First-principles data

Crystal	Symmetry	System	Functional	Remark	Result	lab value
Ag3SnSe4	I-42m	-	r2SCAN+rVV10	-	ΔE_f -0.19 eV/atom	-
As2Te2Se	R-3m	-	hybrid DFT (HSE06)	-	computed E_g^dir 0.76 eV; computed E_g^SOC 0.51 eV	As2Te2Se (amorphous): optical gap = 0.83 eV (298 K, glass; edge at 15% transmission, 0.178 cm thick (absorption about 8 cm-1), optical transmission)
MoAs	P-6m2	-	DFT (r2SCAN)	-	elongation of the equilibrium crystal habit 1.05; particle flatness (Wulff model) 1; percentage of total facet area from the dominant form in the equilibrium morphology 63 %; ⟨γ⟩_Wulff 1.648 J/m²; E_form (5 nm NP) -0.061 eV/atom; Wulff shape sphericity Ψ 0.95	-
ordered Sc1.5Ga0.5N	P6_3/mmc	(10-10) slab	RPBE	on (10−10), next to Sc	RPBE activation energy for H2 dissociation from the gas phase 0.34 eV; H2 dissociation TS energy (RPBE) 0.34 eV	-
InSeS	P2_1/c	-	r2SCAN+rVV10	-	magnetic moment 0.00 Bohr magnetons per atom	-
MnGaGe	P4/nmm	-	DFT (r2SCAN)	-	modulus of rigidity (G) 44 GPa; E 110 GPa	-
BaGa2SiS6	P1	-	DFT (r2SCAN)	-	magnetic moment 0.00 Bohr magnetons per atom	-
Hg2BeTe3	Cmc2_1	-	hybrid DFT (HSE06)	-	computed band-gap energy 1.16 eV	-
LaInO	P4/nmm	-	DFT (r2SCAN)	-	compression modulus 57 GPa	-
Zn3BeO4	I-42m	(102) slab	r2SCAN+rVV10	-	VBM depth below vacuum 6.37 eV	-
ordered CdTe0.5Se0.25S0.25	I-42m	(001) slab	r2SCAN+rVV10	-	γ_surf 0.52 J/m²	-
Sc2WC2	C2/c	-	DFT (r2SCAN)	-	surface energy of the easiest face's energetically favored termination at the upper limit of the C chemical potential 1.68 J/m²; electron work function for the energetically most favorable surface orientation and termination in the carbon-rich limit 3.53 eV	-